r²SCAN run on orthorhombic potassium tetrachlorochromate(II) (K2CrCl4) (space group Cmce, No. 64) finished: crystal density = 2.36 g/cm^3, E_hull (compound itself excluded from the hull) = -7 meV/atom, cohesion energy = 3.39 eV per atom
r²SCAN run on tetragonal LuMn4Al8 (space group I4/mmm, No. 139) finished: crystal density = 5.13 g/cm^3, E_hull (compound itself excluded from the hull) = -8 meV/atom, cohesion energy = 3.90 eV per atom, density of states at the Fermi level = 0.27 per eV per atom
PBE run on orthorhombic Ir2Sn (space group Pnma, No. 62) finished: crystal density = 16.94 g/cm^3, E_hull (compound itself excluded from the hull) = 192 meV/atom, cohesion energy = 5.89 eV per atom, density of states at the Fermi level = 0.54 per eV per atom
r²SCAN run on Ca2PdPt2Be (space group Cmcm) finished: crystal density = 9.31 g/cm^3, cohesion energy = 4.72 eV per atom, density of states at the Fermi level = 0.348 per eV per atom
r²SCAN run on cubic Cs2RbIrO6 (space group Fm-3m, No. 225) finished: crystal density = 5.51 g/cm^3, cohesion energy = 3.75 eV per atom
r²SCAN run on Li14MgO8 (space group Imm2) finished: crystal density = 2.12 g/cm^3, cohesion energy = 4.05 eV per atom
r2SCAN+rVV10 run on hexagonal RbPtHg3 (space group P6_3/mmc, No. 194) finished: crystal density = 11.30 g/cm^3, E_hull (compound itself excluded from the hull) = 102 meV/atom, cohesion energy = 2.02 eV per atom, density of states at the Fermi level = 0.36 per eV per atom
PBE run on Li2SnSe3 (space group Cc) finished: crystal density = 3.88 g/cm^3, E_hull (compound itself excluded from the hull) = -17 meV/atom, cohesion energy = 3.21 eV per atom; vs experiment: Li2SnSe3 (monoclinic): density 4.078 g/cm³ (single crystal, calculated from X-ray cell)
PBE run on ThCr2Si2-type SrCo2Si2 (space group I4/mmm, No. 139) finished: crystal density = 5.22 g/cm^3, E_hull (compound itself excluded from the hull) = -1 meV/atom, cohesion energy = 4.68 eV per atom, density of states at the Fermi level = 0.38 per eV per atom
r²SCAN run on orthorhombic Tm2TeS2 (space group Immm, No. 71) finished: crystal density = 7.32 g/cm^3, density of states at the Fermi level = 0.109 per eV per atom
r²SCAN run on monoclinic Cs2Zn3N2S (space group P2_1, No. 4) finished: crystal density = 4.33 g/cm^3, E_hull (compound itself excluded from the hull) = 79 meV/atom, cohesion energy = 2.69 eV per atom
r²SCAN run on Li2CdSiO4 (space group Pmn21) finished: crystal density = 4.15 g/cm^3, E_hull (compound itself excluded from the hull) = -26 meV/atom, cohesion energy = 4.92 eV per atom
r2SCAN+D4 run on monoclinic GeH3Br (space group P2_1/c, No. 14) finished: crystal density = 2.95 g/cm^3, E_hull (compound itself excluded from the hull) = 46 meV/atom
r²SCAN run on MnCoNiAs (space group P4/nmm) finished: crystal density = 8.43 g/cm^3, E_hull (compound itself excluded from the hull) = 130 meV/atom, cohesion energy = 4.05 eV per atom, density of states at the Fermi level = 0.33 per eV per atom
r²SCAN run on rhombohedral sodium hexafluorobismuthate (NaBiF6) (space group R-3, No. 148) finished: crystal density = 4.58 g/cm^3, cohesion energy = 3.42 eV per atom
r²SCAN run on tetragonal Rb4Ge9 (space group I4mm, No. 107) finished: crystal density = 3.77 g/cm^3, E_hull (compound itself excluded from the hull) = -8 meV/atom, cohesion energy = 3.09 eV per atom